Computed values

Q: What does r²SCAN+rVV10 give for Sn4As3 (space group R-3m)?
A: The density is 6.66 g/cm³, the energy above competing phases is -11 meV/atom, the cohesive energy is 3.38 eV/atom and the states at Fermi level is 0.26 per eV per atom.

Task: estimate the r²SCAN+U result for Sr2FeHfO6 (space group I-4c2, #120).
Answer: largest atomic moment 3.35 μB

Q: What does PBE give for ordered Mg0.5Zn0.5S (space group P41212, #92)?
A: The formation energy is -1.1 eV per atom.

Q: What does r2SCAN give for CeAu6Sb (space group Fm-3m, #225)?
A: The net magnetic moment is 0.0 μB per atom.